r2SCAN+rVV10 gives a free-standing (1̄11) slab of monoclinic (P21/c) ZrO₂ with 6 cation layers (clean, 1 Y-for-Zr substitution and 1 H interstitial per surface cell of 44 Å², dopants in the outermost cation layer) (remark: not checked against measurements) a mean effective coordination number of Y of 5.8, a mean bond length of Y of 2.277 Å, a mean Bader charge of Y of 2.24 e, a shortest distance from Y to H of 3.43 Å and a mean change in the bond vectors far from the dopants of 0.00 Å.